Calculated properties

crystal, space group, system, functional, remark, E_f [eV]
Al1 N1 Y3, Cmcm, "neutral point defect V_Y (14-fold site), supercell size: 30 atoms, reference: pure elements", r2SCAN+SOC, -, 2.84
Pd14 Sc1 V1, P4/mmm, "neutral point defect Sc_Pd (site 3 of 5), supercell size: 32 atoms, reference: pure elements", DFT-r2SCAN, -, -3.12
C3 N6 Sc2, C2/m, "neutral point defect V_Sc, supercell size: 33 atoms, reference: pure elements", DFT-HSE06, doubtful: it includes the strain energy of another functional's geometry, 10.87
CaPt3P, C2/m, "neutral Pt vacancy (9-fold site), 30-atom cell, from the pure elements", DFT-HSE06, doubtful: it includes the strain energy of another functional's geometry, 0.97
Al1 As3 In4 P2, Imm2, "neutral point defect In_As (site 3 of 3), supercell size: 30 atoms, reference: pure elements", MACE-MPA-0 (machine-learned potential), -, 1.96
BaMgIn3, I4mm, "neutral C interstitial, 25-atom cell, from the pure elements", DFT-PBEsol, -, 2.91
Cs3 P1 S3, R3m, "neutral point defect Li_i, supercell size: 56 atoms, reference: pure elements", DFT-PBEsol, -, 0.48
AlB4P3As2, R3m, "neutral Al-on-B antisite (site 4 of 4), 70-atom cell, from the pure elements", DFT-HSE06, doubtful: it includes the strain energy of another functional's geometry, -0.36
Cs1 P1 S3, Immm, "neutral point defect V_Cs, supercell size: 40 atoms, reference: pure elements", DFT (LDA), doubtful: it includes the strain energy of another functional's geometry, 4.41
Ca2 O4 Ti1, Fddd, "neutral point defect V_O, supercell size: 28 atoms, reference: pure elements", DFT-r2SCAN, -, 6.30
Br6 Ge1 Sb1 Tl1, P312, "neutral point defect H_i, supercell size: 27 atoms, reference: pure elements", DFT-HSE06, doubtful: it includes the strain energy of another functional's geometry, 2.32
Ca3Ni4Si4, I-43m, "neutral Ni-on-Si antisite, 33-atom cell, from the pure elements", DFT (LDA), doubtful: it includes the strain energy of another functional's geometry, 1.85